| crystal | case | method | remark | ZPE correction to the forward barrier (H) [eV] | zero-point energy correction to the forward activation energy, with deuterium [eV] | zero-point energy correction to the reverse barrier for hydrogen [eV] | ZPE(transition state) − ZPE(final state) for deuterium [eV] | ZPE correction to the reaction energy (H) [eV] | ΔZPE of reaction for D [eV] |
|---|---|---|---|---|---|---|---|---|---|
| a Si dangling bond (backed by two C and one N) near the interface of nitrided SiO2 on 4H-SiC(11-20) | 0.6 Å into the 4H-SiC from interface 2, total charge 0, reaction: Si-H → H in one of that atom's back bonds | DFT (r2SCAN) | one path at one site in one model; only H's modes are counted; the same calculation in HSE06 missed its lab check | -0.063 | -0.044 | -0.086 | -0.061 | 0.023 | 0.016 |